Computed values

WMoN(110) surface (I41md), 6.0 Å film
functional: GGA-PBEsol
specific surface energy: 3.0 J/m2

rutile-type SiO2(100) surface, 6.3 Å film
functional: GGA-PBEsol
specific surface energy: 1.3 J/m2
measured: SiO2 (amorphous): mean surface energy = 0.259 J/m² (296 K, heat of solution)

anti-CdCl2-type Cs2O(11-20) surface (R-3m), 4.1 Å film
functional: r2SCAN+D4
remark: doubtful: it includes the strain energy of another functional's geometry
specific surface energy: 0.2 J/m2

Ti2HfCN2(010) surface (Imm2), 6.5 Å film
functional: RPBE
remark: doubtful: it includes the strain energy of another functional's geometry
specific surface energy: 1.2 J/m2